{"compound": "GaF3(01-12) plus one GaF3 unit", "system": "reaction Ga(CH3)* + F* + Al(CH3)3(g) → Ga(CH3)2* + AlF(CH3)2(g) at the added Ga atom (originally bonded to 6 F), 2.01 nm² supercell", "method": "ωB97M-V//r2SCAN+rVV10", "remark": "not checked against measurements; a state may be metastable", "ligand-uptake reaction energy [eV]": -0.92}
{"compound": "α-AlF3(11-20)", "system": "reaction AlCl2* + F* + SiCl4(g) → AlCl3* + SiFCl3(g) at a top Al atom (originally bonded to 5 F), 1.39 nm² cell", "method": "r2SCAN+rVV10", "remark": "not checked against measurements; a state may be metastable", "ligand-uptake reaction energy [eV]": 0.49}
{"compound": "HfF4(100)", "system": "reaction HfBr3* + F* + HBr(g) → HfBr4* + HF(g) at a top Hf atom (originally bonded to 6 F), 1.52 nm² cell", "method": "rev-vdW-DF2//r2SCAN+rVV10", "remark": "not checked against measurements; a state may be metastable", "ligand-uptake reaction energy [eV]": 0.75}
{"compound": "beta-ZrF4 (-111)", "system": "reaction Zr(acac)* + F* + Hacac(g) → Zr(acac)2* + HF(g) at a top Zr atom (originally bonded to 6 F), 1.80 nm² supercell", "method": "RPBE//r2SCAN+rVV10", "remark": "not checked against measurements", "ligand-uptake reaction energy [eV]": 0.80}